First-principles data

perturbation theory (r2SCAN) predicts that BaMgCdSb2 in Pnma (temperature: 600, bands: hse06, carriers: electrons, doping: 19) has an electronic contribution to the dielectric constant as entered in AMSET of 11.6.

perturbation theory (r2SCAN) gives BeZnSb4 in P4_1 (temperature: 600, bands: hse06, carriers: electrons, doping: 19) an electronic contribution to the dielectric constant as entered in AMSET of 12.5.

perturbation theory (r2SCAN) gives chalcopyrite MgSnSb2 (temperature: 600, bands: hse06, carriers: electrons, doping: 19) an electronic contribution to the dielectric constant as entered in AMSET of 11.9.

perturbation theory (r2SCAN) predicts that HgZnTe2 in Pna21 has an electronic contribution to the dielectric constant as entered in AMSET of 9.9.

perturbation theory (r2SCAN) predicts that ordered W0.5Mo0.5Te2 in Pmma (temperature: 600, bands: hse06, carriers: holes, doping: 19) has an electronic contribution to the dielectric constant as entered in AMSET of 14.0.

perturbation theory (r2SCAN) gives In2Se3 (indium(III) selenide) in C2 (temperature: 600, bands: hse06, carriers: electrons, doping: 19) an electronic contribution to the dielectric constant as entered in AMSET of 8.7.

perturbation theory (r2SCAN) predicts that SnGeS2 in R3m (temperature: 900, bands: hse06, carriers: holes, doping: 19) has an electronic contribution to the dielectric constant as entered in AMSET of 7.0.

perturbation theory (r2SCAN) gives Cu2InBSe4 in I-4 an electronic contribution to the dielectric constant as entered in AMSET of 9.3.

perturbation theory (r2SCAN) predicts that half-Heusler ScNiBi in F-43m (temperature: 300, bands: hse06, carriers: holes, doping: 19) has an electronic contribution to the dielectric constant as entered in AMSET of 19.6.

perturbation theory (r2SCAN) predicts that LaScTe3 in Pnma (temperature: 600, bands: hse06, carriers: electrons, doping: 19) has an electronic contribution to the dielectric constant as entered in AMSET of 10.9.

perturbation theory (r2SCAN) gives stannite Cu2HgSiTe4 in I-42m (temperature: 300, bands: hse06, carriers: holes, doping: 19) an electronic contribution to the dielectric constant as entered in AMSET of 13.6.

perturbation theory (r2SCAN) predicts that Sr4PtBi2 in I-42d (temperature: 900, bands: hse06, carriers: electrons, doping: 19) has an electronic contribution to the dielectric constant as entered in AMSET of 12.5.

perturbation theory (r2SCAN) predicts that scheelite-type PWO in I4_1/a (temperature: 900, bands: hse06, carriers: electrons, doping: 19) has an electronic contribution to the dielectric constant as entered in AMSET of 4.6.

perturbation theory (r2SCAN) predicts that stannite Cu2ZnSiTe4 in I-42m (temperature: 600, bands: hse06, carriers: holes, doping: 19) has an electronic contribution to the dielectric constant as entered in AMSET of 11.2.

perturbation theory (r2SCAN) predicts that Zn4SbPI2 in I-42m (temperature: 900, bands: hse06, carriers: electrons, doping: 19) has an electronic contribution to the dielectric constant as entered in AMSET of 7.3.

perturbation theory (r2SCAN+U) predicts that Ag3Cu8AuO6 in C2/m has an electronic contribution to the dielectric constant as entered in AMSET of 6.9.

perturbation theory (r2SCAN) gives GeO2 in Pa-3 (temperature: 300, bands: hse06, carriers: electrons, doping: 19) an electronic contribution to the dielectric constant as entered in AMSET of 4.9.

perturbation theory (r2SCAN) predicts that Sr2Sn in Pnma (temperature: 600, bands: hse06, carriers: electrons, doping: 19) has an electronic contribution to the dielectric constant as entered in AMSET of 13.4.

perturbation theory (r2SCAN) predicts that LaCo4Sn3Sb9 in R3 (temperature: 600, bands: hse06, carriers: electrons, doping: 19) has an electronic contribution to the dielectric constant as entered in AMSET of 33.4.

perturbation theory (r2SCAN) gives Ag3Au3Ta2Te8 in R3m (temperature: 300, bands: hse06, carriers: holes, doping: 19) an electronic contribution to the dielectric constant as entered in AMSET of 8.0.

perturbation theory (r2SCAN) predicts that ordered HgAs1.5P0.5 in P2_1 (temperature: 600, bands: hse06, carriers: holes, doping: 19) has an electronic contribution to the dielectric constant as entered in AMSET of 13.9.

perturbation theory (r2SCAN) predicts that sulvanite Cu3NbTe4 in P-43m (temperature: 600, bands: hse06, carriers: electrons, doping: 19) has an electronic contribution to the dielectric constant as entered in AMSET of 8.9.

perturbation theory (r2SCAN) predicts that As2Te2Se in R-3m (temperature: 600, bands: hse06, carriers: holes, doping: 19) has an electronic contribution to the dielectric constant as entered in AMSET of 33.9.

perturbation theory (r2SCAN) predicts that TiNiSi in F-43m (temperature: 300, bands: hse06, carriers: holes, doping: 19) has an electronic contribution to the dielectric constant as entered in AMSET of 19.3.

perturbation theory (r2SCAN+U) gives Cu4Pt3O8 in R-3m (temperature: 600, bands: hse06, carriers: holes, doping: 19) an electronic contribution to the dielectric constant as entered in AMSET of 9.6.

perturbation theory (r2SCAN+U) gives RbTlCu2O2 in P-4m2 (temperature: 300, bands: hse06, carriers: holes, doping: 19) an electronic contribution to the dielectric constant as entered in AMSET of 4.8.

perturbation theory (r2SCAN) gives ordered Sn0.5Ge0.5Se0.5S0.5 in Pmc2_1 an electronic contribution to the dielectric constant as entered in AMSET of 13.2.

perturbation theory (r2SCAN) predicts that GaSbO4 in I41md (temperature: 300, bands: hse06, carriers: electrons, doping: 19) has an electronic contribution to the dielectric constant as entered in AMSET of 4.1.

perturbation theory (r2SCAN) gives YGeSbTe4 in Pnma (temperature: 900, bands: hse06, carriers: holes, doping: 19) an electronic contribution to the dielectric constant as entered in AMSET of 17.0.

perturbation theory (r2SCAN) gives α-magnesium antimonide (temperature: 900, bands: hse06, carriers: holes, doping: 19) an electronic contribution to the dielectric constant as entered in AMSET of 11.3.

perturbation theory (r2SCAN) predicts that Ag2CdSnTe4 in I-4 (temperature: 600, bands: hse06, carriers: electrons, doping: 19) has an electronic contribution to the dielectric constant as entered in AMSET of 11.3.

perturbation theory (r2SCAN) gives PdBr2 (palladium bromide) in Pnnm (temperature: 600, bands: hse06, carriers: electrons, doping: 19) an electronic contribution to the dielectric constant as entered in AMSET of 5.4.